At the HSE06 on r²SCAN+rVV10 geometries level, a (111)-oriented SrZrO3/BaZrO3 perovskite superlattice (3/1 cation-layer stacking, stress-free) (remark: not checked against measurements) shows a ΔE vs. 0.75 SrZrO3 (perovskite) + 0.25 BaZrO3 (perovskite) of 44.4 meV per formula unit.